First-principles data

wurtzite GaN, V_N–Fe_Ga, 0 charge state, spin-2, near-Cs symmetry | r²SCAN on HSE06 geometries | combined contribution of all iron atoms to the net spin magnetisation: 3.59 electrons | combined contribution of all gallium atoms to the net spin magnetisation: 0.06 electrons | combined contribution of all nitrogen atoms to the net spin magnetisation: 0.35 electrons